Computed values

a collision-limit estimate on ωB97M(2)//PBE0-D3(BJ) gives the gas-phase reaction [AlMe2(OAc)]2 → 2 AlMe2(OAc) (remark: not checked against measurements) a log10 k_∞ (s⁻¹), upper bound, 200 °C of 6.7, a log10 k_∞ (s⁻¹), upper bound, 300 °C of 8.9 and a log10 k_∞ (s⁻¹), upper bound, 400 °C of 10.4.